Simulation summary

WTi (010) (Cmmm, #65), d_slab = 4.5 Å; PBEsol; mean NN distance: 2.602 Å; geometric slab thickness excluding atomic radii: 2.185 Å; shortest nearest-neighbor distance: 2.513 Å
Ga2NAs (11-20) (R3m, #160), d_slab = 5.4 Å; PBE; mean NN distance: 2.064 Å; geometric slab thickness excluding atomic radii: 4.587 Å; shortest nearest-neighbor distance: 1.889 Å
Bi3SbTe6 (Pm, #6), 2D form, 2-layer; PBE+D3(BJ); mean NN distance: 3.056 Å; thickness between the outermost atoms: 17.65 Å; average interlayer distance d: 10.12 Å
NbTiSi2 (100) (Immm, #71), d_slab = 7.1 Å; PBE; mean NN distance: 2.574 Å; geometric slab thickness excluding atomic radii: 5.396 Å; shortest nearest-neighbor distance: 2.535 Å
ordered InTe0.25S0.75, 2D form; PBEsol; mean NN distance: 2.565 Å; thickness between the outermost atoms: 3.515 Å; a-axis length: 5.848 Å; cell length b: 7.940 Å; mean S–neighbor distance (3 nearest neighbors): 2.544 Å; mean Te–neighbor distance (3 nearest neighbors): 2.847 Å
fcc copper (111), d_slab = 4.1 Å; PBEsol; mean NN distance: 2.513 Å; geometric slab thickness excluding atomic radii: 2.048 Å; shortest nearest-neighbor distance: 2.513 Å
PbSi5 (11-20) (P3m1, #156), d_slab = 8.0 Å; PBEsol; mean NN distance: 2.384 Å; geometric slab thickness excluding atomic radii: 7.399 Å; shortest nearest-neighbor distance: 2.301 Å
MgSr2B2S6 (100) (C2/m, #12), d_slab = 4.8 Å; PBEsol; mean NN distance: 2.078 Å; geometric slab thickness excluding atomic radii: 4.602 Å; shortest nearest-neighbor distance: 1.774 Å
ordered Ta0.5Nb0.5P2 (010) (Cm, #8), d_slab = 6.6 Å; PBE; mean NN distance: 2.395 Å; geometric slab thickness excluding atomic radii: 5.015 Å; shortest nearest-neighbor distance: 2.187 Å
cadmium oxide (CdO) (Fm-3m, #225), (110) slab, d_slab = 8.5 Å; PBE; mean NN distance: 2.316 Å; geometric slab thickness excluding atomic radii: 6.589 Å; shortest nearest-neighbor distance: 2.285 Å
Zn2SO (010) (Cm, #8), d_slab = 15.6 Å; PBEsol; mean NN distance: 2.035 Å; geometric slab thickness excluding atomic radii: 14.85 Å; shortest nearest-neighbor distance: 1.868 Å
WCoP (001) (Pnma, #62), d_slab = 6.7 Å; PBE; mean NN distance: 2.252 Å; geometric slab thickness excluding atomic radii: 5.535 Å; shortest nearest-neighbor distance: 2.153 Å
Al7Cu (110) (Pmmm, #47), d_slab = 11.4 Å; PBEsol; mean NN distance: 2.714 Å; geometric slab thickness excluding atomic radii: 9.463 Å; shortest nearest-neighbor distance: 2.580 Å
Sn3S5Se (R3), sheet, 1 layer; PBE+D3(BJ); mean NN distance: 2.596 Å; thickness between the outermost atoms: 3.119 Å; a-axis length: 6.388 Å
Ag (C2/m), (100) surface, 5.9 Å film; PBE; mean NN distance: 2.850 Å; geometric slab thickness excluding atomic radii: 4.194 Å; shortest nearest-neighbor distance: 2.850 Å
GaAg2Ba (11-20) (R-3m, #166), d_slab = 9.1 Å; PBEsol; mean NN distance: 2.834 Å; geometric slab thickness excluding atomic radii: 6.980 Å; shortest nearest-neighbor distance: 2.641 Å
2H-aluminum phosphide (10-10), d_slab = 10.0 Å; PBEsol; mean NN distance: 2.323 Å; geometric slab thickness excluding atomic radii: 8.225 Å; shortest nearest-neighbor distance: 2.256 Å
VCsAs2Te7 (100) (C2, #5), d_slab = 10.6 Å; PBE; mean NN distance: 2.710 Å; geometric slab thickness excluding atomic radii: 8.904 Å; shortest nearest-neighbor distance: 2.505 Å
Al2GaIn2Sb5 (100) (Imm2, #44), d_slab = 4.5 Å; PBE; mean NN distance: 2.689 Å; geometric slab thickness excluding atomic radii: 2.963 Å; shortest nearest-neighbor distance: 2.643 Å
ordered AlAs0.75Sb0.25 (010) (Cm, #8), d_slab = 8.2 Å; r2SCAN; mean NN distance: 2.459 Å; geometric slab thickness excluding atomic radii: 7.108 Å; shortest nearest-neighbor distance: 2.416 Å
IrRu (11-20) (R-3m, #166), d_slab = 4.0 Å; PBEsol; mean NN distance: 2.510 Å; geometric slab thickness excluding atomic radii: 2.474 Å; shortest nearest-neighbor distance: 2.432 Å
ordered W0.5Mo1.5N (100) (Imm2, #44), d_slab = 8.4 Å; PBEsol; mean NN distance: 2.061 Å; geometric slab thickness excluding atomic radii: 6.591 Å; shortest nearest-neighbor distance: 1.978 Å
WC-type molybdenum phosphide (11-20), d_slab = 4.8 Å; PBEsol; mean NN distance: 2.393 Å; geometric slab thickness excluding atomic radii: 3.675 Å; shortest nearest-neighbor distance: 2.333 Å
B2 MnV (110), d_slab = 8.1 Å; PBE (remark: doubtful); mean NN distance: 2.431 Å; geometric slab thickness excluding atomic radii: 6.101 Å; shortest nearest-neighbor distance: 2.374 Å